orthorhombic Sr4SiGeO8 in F222 (under +1.5% shear between [100] and [001]) was studied in B3LYP (remark: without LO-TO splitting), where its highest phonon wavenumber at q = 0 (without LO–TO splitting) equals 869 cm-1. Within PBEsol, orthorhombic AlGaZn2Sc in Imm2 (with the lattice vectors of LaZn2GaAl) (remark: without LO-TO splitting) is found to have a highest phonon wavenumber at q = 0 (without LO–TO splitting) of 251 cm-1. Within PET-OMat-S (machine-learned potential), monoclinic K4H2ClBr in P2/m (+1.5% equibiaxial strain in (001)) (remark: without LO-TO splitting) is found to have a highest phonon wavenumber at q = 0 (without LO–TO splitting) of 549 cm-1. Within CHGNet 0.3.0 (machine-learned potential), cubic CoMn2Ge in F-43m (+0.75% axial strain in the [001] direction) (remark: without LO-TO splitting) is found to have a highest phonon wavenumber at q = 0 (without LO–TO splitting) of 151 cm-1.